DFT results

| Crystal | Symmetry | Functional | Remark | Result |
|---|---|---|---|---|
| Th$_{3}$Cd$_{2}$C | No. 213 | r²SCAN | - | volume 24.4 Å³/atom |
| SrLaNiRuO$_{6}$(011) surface | No. 7 | r²SCAN | may be polar | surface energy 1.29 J/m2 |